With HISS, we obtain for near-interfacial H_i defect in an a-HfO₂/a-In₂O₃ stack (2.1 Å from interface 2 in a-In₂O₃, bonded to 1 O for q = +1 and to 1 In for q = -1) (remark: one site in one model; shallow levels aren't counted) a stable charge across the gap of amorphous In2O3 of 1 e.